First-principles data

| Compound | Symmetry | Method | Remark | Electron effective mass m* [m_0] |
|---|---|---|---|---|
| LiNaGeF6 | P312 | PBEsol | - | 0.72 |
| Mg3ZnSe4 | Cm | PBEsol+U | - | 0.17 |
| HfTiSi4C6 | Cm | HSE06 | - | 0.35 |
| YHI2 | P6_3/mmc | rVV10+SOC | - | 0.73 |
| ordered Ga0.2Al0.8As0.4P0.6 | I-4m2 | vdW-DF-cx | doubtful | 0.36 |
| Rb2Zn2OSe2 | C2/m | r²SCAN | - | 0.24 |
| Sr4Zr3PbO12 | Im-3m | r²SCAN | - | 0.37 |
| Be3Zn3Se5Te | P3m1 | PBEsol | - | 0.16 |
| LiZrRhGe | F-43m | MS1 | doubtful | 4.72 |
| Ca8N2P2TeSe | Amm2 | r²SCAN | - | 0.37 |
| KBa2SbO | P4/mmm | r²SCAN | - | 0.18 |
| ordered Cs0.5Na0.5LiTe | P4mm | r²SCAN | - | 0.30 |
| Sn4Se5S3 | Cm | mBEEF | - | 0.40 |
| ordered Mg0.5Hg0.5S | Pmn2_1 | TPSS | - | 0.20 |
| CaTl2Cl4 | C2/m | PBEsol | - | 0.58 |
| Al6P5Sb | P3m1 | TPSS | doubtful: the gap is so narrow that the bands may be inverted | 0.35 |
| LiTiRhSn | F-43m | PBEsol | - | 0.90 |
| BiSb3P4Se4 | P1 | TASK | - | 0.41 |
| Cd2Si2PSb3 | C2 | r²SCAN | - | 0.09 |
| ordered Ba0.5Sr0.5Si4O9 | P312 | r²SCAN | - | 0.56 |
| LuNbS4 | C2/c | HLE17 | - | 0.50 |
| ZnCdAl2As2O2 | P21 | r2SCAN+rVV10 | - | 0.16 |
| ordered PbS0.8Se0.2 | I4/mmm | AM05 | doubtful: the gap is so narrow that the bands may be inverted | 0.13 |
| MgSb2 | Pna2_1 | r²SCAN | - | 0.46 |